Computed values

compound; case; method; remark; N↑ − N↓ in the atom's Voronoi cell [electrons]
diamond cubic Si; nearest-neighbor V_{Si}–O_{i} pair, charge +1, spin 1/2, about C2v symmetry, nucleus: Si with 3 Si at 2.32 to 2.33 Å, with the most spin, mean of 2 alike; PBEsol on HSE06 geometries; another electronic state than HSE06's; 0.072